Computed values

## As4CdGe2Sn [I-4]
r2SCAN results
V/N: 27 Å³/atom

## Mg2ZrS2O2 [Cm]
r2SCAN results
formation energy from the elements: -2.3 eV atom⁻¹